PBE+U gives a (100)-oriented surface of zirconium titanate (ZrTiO$_4$) (space group C2/m, monoclinic) (5.1 Å thick film) (remark: doubtful: it includes the strain energy of another functional's geometry) a surface energy of 1.12 J m⁻². PBE predicts that neutral gallium on the indium site (site 2 of 2) in In$_2$AlGaS$_6$ (space group R3, rhombohedral) (30-atom supercell, elemental reference states) has an E$_f$ of 0.08 eV. LDA gives a neutral fluorine interstitial in elemental silicon-I (32-atom supercell, elemental reference states) (remark: doubtful: it includes the strain energy of another functional's geometry) an E$_f$ of -1.91 eV. PBEsol gives Sn$_2$GeSeTe$_2$ (11$\bar{2}$0) (space group P3m1, trigonal) (6.4 Å thick film) an average distance from each atom to its closest neighbor of 2.712 Å, a film thickness (nucleus to nucleus) of 4.323 Å and a min. internuclear distance of 2.560 Å. PBE predicts that a (11$\bar{2}$0)-oriented surface of strontium cerium oxide (SrCeO$_3$) (space group P3m1, trigonal) (3.9 Å thick film) has an EA of 2.52 eV. MS2 predicts that BaSrZr$_2$O$_6$ (space group Fm$\bar{3}$m, cubic) (remark: doubtful: it includes the strain energy of another functional's geometry) has a ΔE$_{mix}$ vs. Pm$\bar{3}$m BaZrO$_3$ and Pm$\bar{3}$m SrZrO$_3$ of 3.055 meV per atom. LDA predicts that alpha-caesium chloride (110) (space group Pm$\bar{3}$m, cubic) (5.8 Å thick film) has an EA of 1.27 eV. PET-OMat-S (machine-learned potential) predicts that a neutral Li-on-Cu antisite (site 1 of 2) in LiCu3 (space group I4/mmm) (32-atom cell, Li-rich) has an E$_f$ of -0.08 eV. PBE gives TaWO$_4$ (010) (space group Cmmm, orthorhombic) (10.7 Å thick film) an E$_{vac}$ − E$_F$ of 4.56 eV. PBE gives GeSc$_2$Se$_2$Te$_2$ (100) (space group Imm2, orthorhombic) (14.0 Å thick film) an EA of 4.18 eV. MACE-MPA-0+D3(BJ) (machine-learned potential) gives HfPtS$_2$Se$_2$ (space group Pm, monoclinic) a lowest ω$_{opt}$(Γ) (< 0 if imaginary) of 70.81 1/cm. HSE06+D3(BJ)-ATM predicts that an ultrathin sheet of stannous oxide (SnO) (space group Pmn2$_1$, orthorhombic) (layer number N = 1) has an EA of 2.57 eV. Experiment gives SnO (P4/nmm) an electron affinity of 3.8 eV (printed film about 4 nm thick, UPS). PBE predicts that HfWCN (space group P3m1, trigonal) has a density of states within about 0.4 eV of the Fermi energy of 0.388 states/eV per atom. r2SCAN+D3(BJ) gives Nb2W2SSe7 (space group Pm) a volume per atom of 21.0 Å³/atom. LDA predicts that a (110)-oriented surface of schiavinatoite (BNbO$_4$) (8.7 Å thick film) has an ionisation energy of 8.17 eV. PBE predicts that NbW$_2$Si$_6$ (100) (space group C2/m, monoclinic) (4.0 Å thick film) has an E$_{vac}$ − E$_F$ of 4.66 eV.